First-principles data

ScGa3Al3N7 in R3m by r2SCAN+D3(BJ) -> static k value 31
BeAg2GeS4 in I-4 by PBEsol -> static k value 10